{"formula": "Cu₅Pt", "sg": "P4/mmm, No. 123", "xc": "HSE06", "electronic density of states near the Fermi level (within about 0.4 eV) [states/eV per atom]": 0.249}
{"formula": "La8SiSb5", "sg": "I-4", "case": "neutral Si-on-Sb antisite (site 1 of 2), 28-atom cell", "xc": "HSE06", "remark": "doubtful: the average over energy may be far from the value at the Fermi level itself, and can even change the other way", "electronic density of states near the Fermi level (within about 0.4 eV) [states/eV per atom]": 0.766}
{"formula": "In₃Sr₉O₂", "sg": "P3̄m1, No. 164", "case": "neutral In_Sr (12-fold site), 28-atom cell", "xc": "r2SCAN", "electronic density of states near the Fermi level (within about 0.4 eV) [states/eV per atom]": 0.717}
{"formula": "Ga₃RhSc₃Si₂", "sg": "P31m, No. 157", "case": "Mg_Sc, 1 in 9", "xc": "r2SCAN", "electronic density of states near the Fermi level (within about 0.4 eV) [states/eV per atom]": 0.277}
{"formula": "L12 AgPt₃", "case": "Ir_Ag, 1 in 8", "xc": "rev-vdW-DF2", "electronic density of states near the Fermi level (within about 0.4 eV) [states/eV per atom]": 0.988}
{"formula": "Zr2Pd9Al", "sg": "P4/mmm", "case": "Sc substituting for Zr, 1 in 4", "xc": "r2SCAN", "electronic density of states near the Fermi level (within about 0.4 eV) [states/eV per atom]": 0.412}
{"formula": "Hf₃Te₂", "sg": "I4/mmm, No. 139", "case": "Mn_Hf (10-fold site), 1 in 15", "xc": "MS0", "electronic density of states near the Fermi level (within about 0.4 eV) [states/eV per atom]": 0.580, "spin polarisation of the electronic states near the Fermi level [%]": -5.17, "total magnetic moment per cell [μB]": 2.667, "largest local spin magnetic moment μ_spin [μB]": 3.640}
{"formula": "hcp Cu", "case": "In_Cu, under +1.5% of biaxial strain in the (0001) plane, 1 in 36", "xc": "HSE06", "remark": "doubtful", "electronic density of states near the Fermi level (within about 0.4 eV) [states/eV per atom]": 0.223}
{"formula": "UAl3", "sg": "Pm-3m", "case": "neutral H interstitial, 32-atom cell", "xc": "LDA", "electronic density of states near the Fermi level (within about 0.4 eV) [states/eV per atom]": 1.421, "total magnetic moment per cell [μB]": 0.000, "largest local spin magnetic moment μ_spin [μB]": 1.745}
{"formula": "Ni₉MoTi₂", "sg": "P4/mmm, No. 123", "case": "neutral v_Ni (site 1 of 4), 48-atom cell", "xc": "LDA", "electronic density of states near the Fermi level (within about 0.4 eV) [states/eV per atom]": 1.020}
{"formula": "Al₈Hf₃Sc", "sg": "P3m1, No. 156", "xc": "r²SCAN+rVV10+SOC", "electronic density of states near the Fermi level (within about 0.4 eV) [states/eV per atom]": 0.379}
{"formula": "Mo₂TaVO₁₀", "sg": "P4mm, No. 99", "case": "W_Mo, 1 in 4", "xc": "r²SCAN+D3(BJ)-ATM", "remark": "doubtful: the cells may differ in a second way, such as a distortion that only some of them made, so their differences needn't come from the stated change", "electronic density of states near the Fermi level (within about 0.4 eV) [states/eV per atom]": 0.208, "spin polarisation of the electronic states near the Fermi level [%]": 16.39, "total magnetic moment per cell [μB]": 2.922, "largest local spin magnetic moment μ_spin [μB]": 0.796}
{"formula": "Al₄Ga₃AgSr₂", "sg": "P4̄m2, No. 115", "case": "Cd_Ag, 1 in 4", "xc": "r²SCAN+SOC", "electronic density of states near the Fermi level (within about 0.4 eV) [states/eV per atom]": 0.238}
{"formula": "Al₃CoMg₂", "sg": "P6₃/mmc, No. 194", "case": "neutral Mg_Co, 36-atom cell", "xc": "r²SCAN+rVV10", "electronic density of states near the Fermi level (within about 0.4 eV) [states/eV per atom]": 0.391}
{"formula": "Ga₂Rh₃La", "sg": "P6/mmm, No. 191", "case": "Sr_La, 1 in 6", "xc": "GAM", "electronic density of states near the Fermi level (within about 0.4 eV) [states/eV per atom]": 0.577}
{"formula": "Pt₂Ta₂ZrSe₁₀", "sg": "P3m1, No. 156", "case": "neutral v_Ta (site 2 of 2), 45-atom cell", "xc": "r²SCAN+D3(BJ)", "electronic density of states near the Fermi level (within about 0.4 eV) [states/eV per atom]": 0.296}
{"formula": "ordered SrAg₂Sn₀.₅Ge₁.₅", "sg": "P4̄m2, No. 115", "case": "neutral v_Ge (5-fold site), 30-atom cell", "xc": "HSE06", "electronic density of states near the Fermi level (within about 0.4 eV) [states/eV per atom]": 0.372}
{"formula": "YbPtBi", "sg": "F-43m", "case": "Pd substituting for Pt, 1 in 16", "xc": "SOGGA11", "electronic density of states near the Fermi level (within about 0.4 eV) [states/eV per atom]": 0.557}
{"formula": "PdRh₇", "sg": "Fm3̄m, No. 225", "xc": "r2SCAN", "electronic density of states near the Fermi level (within about 0.4 eV) [states/eV per atom]": 1.488}
{"formula": "AlGa₃NAs₃", "sg": "Pmm2, No. 25", "case": "neutral v_As (site 2 of 3), 32-atom cell", "xc": "PBEsol", "electronic density of states near the Fermi level (within about 0.4 eV) [states/eV per atom]": 0.124}
{"formula": "Ta4Nb3VC8", "sg": "P2/m", "case": "neutral Ta vacancy (site 1 of 3), 32-atom cell", "xc": "r²SCAN+D3(BJ)", "electronic density of states near the Fermi level (within about 0.4 eV) [states/eV per atom]": 0.351}
{"formula": "Y2Ni4AlSi3", "sg": "C222", "case": "Bi substituting for Si (4-fold site), 1 in 9", "xc": "r²SCAN+SOC", "electronic density of states near the Fermi level (within about 0.4 eV) [states/eV per atom]": 0.552}
{"formula": "In₄CuPd", "sg": "I422, No. 97", "xc": "HISS", "electronic density of states near the Fermi level (within about 0.4 eV) [states/eV per atom]": 0.325}
{"formula": "V₅Nb", "sg": "P2/m, No. 10", "xc": "MVS", "electronic density of states near the Fermi level (within about 0.4 eV) [states/eV per atom]": 1.474}